- the intermediate in the aqueous cleavage of the Si-Si bond of Si(SiH3)(OH)2-SiH3 (a cluster model of silicon) by HF2⁻, no further explicit waters, etchant at 1 mol/L, associative path; at this point: adduct: B3LYP-D4/C-PCM Si-Si distance (bond to the leaving group) 2.359 Å, Si-F distance (new bond) 1.798 Å, angle between the new bond and the bond to the leaving group 86 degrees
- the intermediate in the aqueous cleavage of the Si-Si bond of Si(SiH3)2F-SiH3 (a cluster model of silicon) by acid hydrolysis with H3O⁺, 3 further explicit waters, etchant at 1 mol/L, associative path; at this point: adduct: B3LYP-D4/C-PCM (remark: a structure keeps a stray imaginary mode) Si-Si distance (bond to the leaving group) 2.346 Å, Si-O distance (new bond) 2.051 Å, angle between the new bond and the bond to the leaving group 90 degrees